Calculated properties

formula  case  theory  remark  stable charge state across the a-InGaZnO4 band gap [e]
missing O atom with 2 F atoms added, near the boundary of amorphous Al2O3 on amorphous InGaZnO4  distance from interface 1 into the amorphous Al2O3: 1.2 Å  r2SCAN meta-GGA  one site in one model; shallow levels aren't counted  0.00